Calculated properties

[r²SCAN] La₂NiRhZn₄ (Amm2): interband ε2 (3 eV) = 14, interband ε2 (5 eV) = 7.1
[r²SCAN] ScZr2Sn (Cmcm): interband ε2 (3 eV) = 12, interband ε2 (5 eV) = 8.7
[r²SCAN] ordered ScGa₀.₂Al₀.₈ (P4/mmm): interband ε2 (0.5 eV) = 9.9, interband ε2 (0.75 eV) = 16, interband ε2 (1 eV) = 18, interband ε2 (1.25 eV) = 26, interband ε2 (1.5 eV) = 38, interband ε2 (2 eV) = 30
[r²SCAN] Zr (P63/mmc): interband ε2 (0.5 eV) = 72, interband ε2 (0.75 eV) = 81, interband ε2 (1 eV) = 48, interband ε2 (1.25 eV) = 29, interband ε2 (1.5 eV) = 23, interband ε2 (2 eV) = 21
[r²SCAN] B₂C₂Lu (P4/mbm): interband ε2 (0.5 eV) = 22, interband ε2 (0.75 eV) = 16, interband ε2 (1 eV) = 5.3, interband ε2 (1.25 eV) = 2.5, interband ε2 (1.5 eV) = 1.5, interband ε2 (2 eV) = 6.0
[r²SCAN] Cu₂SnY₂ (Cmmm): interband ε2 (0.5 eV) = 61, interband ε2 (0.75 eV) = 46, interband ε2 (1 eV) = 29, interband ε2 (1.25 eV) = 19, interband ε2 (1.5 eV) = 17, interband ε2 (2 eV) = 12
[r²SCAN] MgPd₉Sc₂ (P4/mmm): interband ε2 (0.5 eV) = 61, interband ε2 (0.75 eV) = 24, interband ε2 (1 eV) = 13, interband ε2 (1.25 eV) = 12, interband ε2 (1.5 eV) = 14, interband ε2 (2 eV) = 20
[r²SCAN] Ti3Pt4Zn2 (C2/m): interband ε2 (3 eV) = 15, interband ε2 (5 eV) = 12
[r²SCAN] Hf6CN (P-31c): interband ε2 (0.5 eV) = 51, interband ε2 (0.75 eV) = 43, interband ε2 (1 eV) = 30, interband ε2 (1.25 eV) = 21, interband ε2 (1.5 eV) = 20, interband ε2 (2 eV) = 18
[r²SCAN] MgCo6P4 (P-6m2): interband ε2 (3 eV) = 14, interband ε2 (5 eV) = 8.5
[r²SCAN] B₄MnMoW₂ (Pmm2): interband ε2 (3 eV) = 14, interband ε2 (5 eV) = 14
[r²SCAN] CuPt₂ScSr (I-4m2): interband ε2 (3 eV) = 9.7, interband ε2 (5 eV) = 6.4
[r²SCAN] PtSi₃Y (P2/m): interband ε2 (3 eV) = 16, interband ε2 (5 eV) = 10
[r²SCAN] HfTi4N6 (Cmcm): interband ε2 (3 eV) = 8.1, interband ε2 (5 eV) = 9.3
[r2SCAN+rVV10] InPo (R3m): interband ε2 (0.5 eV) = 1.6, interband ε2 (0.75 eV) = 1.3, interband ε2 (1 eV) = 1.5, interband ε2 (1.25 eV) = 1.8, interband ε2 (1.5 eV) = 2.1, interband ε2 (2 eV) = 4.2
[r²SCAN] GaLaZn₂ (Amm2): interband ε2 (0.5 eV) = 44, interband ε2 (0.75 eV) = 56, interband ε2 (1 eV) = 50, interband ε2 (1.25 eV) = 37, interband ε2 (1.5 eV) = 35, interband ε2 (2 eV) = 33